At the r2SCAN with spin–orbit coupling level, electrons in the conduction band of Ruddlesden-Popper Ba₂PbO₄ shows a thermopower S with 1e+18 carriers/cm³ at 300 K of -396 μV/K, a thermopower S with 1e+19 carriers/cm³ at 300 K of -206 μV/K and a thermopower S with 1e+20 carriers/cm³ at 300 K of -66 μV/K. According to HSE06 with spin–orbit coupling, mobile holes (h⁺) in La₂HfN₂Se₂ in I4/mmm has a thermopower S with 1e+18 carriers/cm³ at 300 K of 391 μV/K, a thermopower S with 1e+19 carriers/cm³ at 300 K of 204 μV/K, a thermopower S with 1e+20 carriers/cm³ at 300 K of 83 μV/K and a thermopower S with 1e+21 carriers/cm³ at 300 K of 23 μV/K. At the HSE06 with spin–orbit coupling level, electrons in α-BiB3O6 in C2 shows a thermopower S with 1e+18 carriers/cm³ at 300 K of -547 μV/K, a thermopower S with 1e+19 carriers/cm³ at 300 K of -350 μV/K, a thermopower S with 1e+20 carriers/cm³ at 300 K of -163 μV/K and a thermopower S with 1e+21 carriers/cm³ at 300 K of -58 μV/K. According to HSE, mobile holes (h⁺) in ErSeI in Pmmn has a thermopower S with 1e+18 carriers/cm³ at 300 K of 535 μV/K, a thermopower S with 1e+19 carriers/cm³ at 300 K of 343 μV/K, a thermopower S with 1e+20 carriers/cm³ at 300 K of 178 μV/K and a thermopower S with 1e+21 carriers/cm³ at 300 K of 56 μV/K. According to HSE06 with spin–orbit coupling, holes in InGeTe3 in P-31m has a thermopower S with 1e+18 carriers/cm³ at 300 K of 356 μV/K, a thermopower S with 1e+19 carriers/cm³ at 300 K of 175 μV/K, a thermopower S with 1e+20 carriers/cm³ at 300 K of 94 μV/K and a thermopower S with 1e+21 carriers/cm³ at 300 K of 57 μV/K. According to HSE06 with spin–orbit coupling, electrons in the conduction band of Ba₂HfO₄ in I4/mmm has a thermopower S with 1e+18 carriers/cm³ at 300 K of -415 μV/K, a thermopower S with 1e+19 carriers/cm³ at 300 K of -224 μV/K, a thermopower S with 1e+20 carriers/cm³ at 300 K of -79 μV/K and a thermopower S with 1e+21 carriers/cm³ at 300 K of -44 μV/K. According to r2SCAN with spin–orbit coupling, electrons in BeZnSn2As4 in I-42m (remark: The undoped crystal's own electrons and holes change the coefficient by 10 μV/K or more up to 10¹⁸ per cm³ at 600 K and up to 10¹⁹ at 900 K, and the second set's often at heavier doping and lower temperature too. Those values hang on the gap, and on giving electrons and holes the same relaxation time. r2SCAN usually makes a gap too narrow. HSE06 gives these bands a gap of 0.73 eV) has a thermopower S with 1e+18 carriers/cm³ at 300 K of -304 μV/K, a thermopower S with 1e+19 carriers/cm³ at 300 K of -131 μV/K and a thermopower S with 1e+20 carriers/cm³ at 300 K of -45 μV/K. At the r2SCAN with spin–orbit coupling level, electrons in the conduction band of SrLa₂O₄ in Cmcm shows a thermopower S with 1e+18 carriers/cm³ at 300 K of -484 μV/K, a thermopower S with 1e+19 carriers/cm³ at 300 K of -290 μV/K, a thermopower S with 1e+20 carriers/cm³ at 300 K of -119 μV/K and a thermopower S with 1e+21 carriers/cm³ at 300 K of -30 μV/K. According to HSE06 with spin–orbit coupling, electrons in the conduction band of CaLu₂O₄ in Fd3̄m has a thermopower S with 1e+18 carriers/cm³ at 300 K of -378 μV/K, a thermopower S with 1e+19 carriers/cm³ at 300 K of -190 μV/K and a thermopower S with 1e+20 carriers/cm³ at 300 K of -57 μV/K. At the HSE06 with spin–orbit coupling level, electrons in the conduction band of ZnInAsTe in R3m shows a thermopower S with 1e+18 carriers/cm³ at 300 K of -161 μV/K and a thermopower S with 1e+19 carriers/cm³ at 300 K of -50 μV/K. According to HSE06 with spin–orbit coupling, mobile holes (h⁺) in MgInF₅ in C2/c (remark: The holes are so heavy that they may hop rather than move in bands, which the calculation assumes) has a thermopower S with 1e+18 carriers/cm³ at 300 K of 764 μV/K, a thermopower S with 1e+19 carriers/cm³ at 300 K of 566 μV/K, a thermopower S with 1e+20 carriers/cm³ at 300 K of 370 μV/K and a thermopower S with 1e+21 carriers/cm³ at 300 K of 184 μV/K. According to HSE06 with spin–orbit coupling, electrons in the conduction band of MgSb₄Se₇ in C2/m has a thermopower S with 1e+18 carriers/cm³ at 300 K of -282 μV/K, a thermopower S with 1e+19 carriers/cm³ at 300 K of -127 μV/K and a thermopower S with 1e+20 carriers/cm³ at 300 K of -37 μV/K.